DFT results

According to hybrid DFT (HSE06), monoclinic C12H8CuN2O4 (C2/c) has a calculated least direct gap of 4.03 eV.

According to r2SCAN+rVV10, monoclinic C3H5KN4O3S (P2_1/c) has an energy of formation of -0.49 eV per atom.

At the hybrid DFT (HSE06) level, monoclinic RhMnCa2O6 (C2/m) shows a calculated least direct gap of 1.00 eV.

At the r2SCAN+rVV10 level, NaClO2·3H2O (P-1) shows a gap slope with pressure of 58.6 meV/GPa, a calculated gap slope with log volume of -0.95 eV, a calculated least direct gap slope with log volume of -1.26 eV and a hydrostatic bulk modulus of 16.2 GPa.